- HfScAu8Zn2 [P-1], pressure: 4.5 GPa: r²SCAN+SOC mean density of states in a window of roughly ±0.4 eV centred on EF 0.319 states/eV per atom
- MgNi2AsP [Fmm2]: HSE06 mean density of states in a window of roughly ±0.4 eV centred on EF 0.308 states/eV per atom
- Zr2S [Cmcm]: MS1 mean density of states in a window of roughly ±0.4 eV centred on EF 0.479 states/eV per atom
- C2V3Mo [P-3m1]: r2SCAN mean density of states in a window of roughly ±0.4 eV centred on EF 0.518 states/eV per atom, highest Gamma-point phonon wavenumber of the calculated cell 764.5 cm^-1, mixing energy relative to CV2 and CMo2 in the P-3m1 structure -17.02 meV atom⁻¹